Simulation summary

Pca2_1 Hf0.5Zr0.5O2 (001) slab in vacuum (6 cation layers), 1 O removed per 26 Å² on each side and 2 F added for each one removed, polar axis along [001], Hf and Zr on alternating planes, faces identified by the as-cut polarization / r2SCAN+rVV10 (remark: not checked against measurements; the film left that phase as it relaxed, and what it became depends on the search) / half the slab's total excess 2D stress along the 5.04 Å lattice vector (tensile positive): -2.96 N/m / excess stress per surface transverse to the 5.04 Å cell edge (positive values tensile): 2.47 N/m / absolute off-diagonal in-plane component of the excess stress tensor per face, with one axis along the 5.04 Å cell edge: 0.52 N/m